Simulation summary

At the r2SCAN meta-GGA level, carbon substituting for nitrogen in a-Si-N-O (40 at.% N and 20 at.% O, balance Si) (site average, EF − EV = 0, references: C (graphite), N2 (molecule)) (remark: the same calculation in HSE06 failed its lab check in oxides; a learned potential made the glass; a lower structure may be missing) shows a formation energy (charge +2) of 4.22 eV, a formation energy (charge +1) of 3.42 eV, a formation energy (charge 0) of 3.40 eV and a formation energy (charge -1) of 4.95 eV.

According to r2SCAN meta-GGA, phosphorus substituting for indium in a-O-In (40 at.% In, balance O) (mean over sites, Fermi level at the valence band's top, against black P and tetragonal In) (remark: the same calculation in HSE06 failed its lab check; a learned potential made the glass; only 1 of 6 sites gave a value) has a formation energy (charge 0) of -0.50 eV.

At the r2SCAN meta-GGA level, interstitial copper in a-O-Sc (40 at.% Sc, balance O) (EF = 0 at the VBM, Cu reference state: fcc crystal, averaged over sites) (remark: the same calculation in HSE06 failed its lab check; a learned potential made the glass) shows a formation energy (charge +3) of -2.64 eV.